Within r²SCAN+rVV10, a short-circuited RhAl/PbZr0.5Ti0.5O3/RhAl (001) heterostructure with Rh-terminated RhAl and with PbZr0.5Ti0.5O3 in the tetragonal P4mm phase (16 cation planes thick, ending in (Zr,Ti)O2 below and PbO above, ordered alloy, CsCl-type RhAl strained to fit the film, abrupt single-domain model, polarized away from the top interface, planes counted from the interface that the polarization points away from) (remark: not checked against measurements; the electrode is strained by up to 5.2%) is found to have a mean cation Bader charge in cation plane 13 of 1.40 e, a mean cation Bader charge in cation plane 14 of 2.47 e, a mean cation Bader charge in cation plane 15 of 1.40 e and a mean cation Bader charge in cation plane 16 of 2.19 e.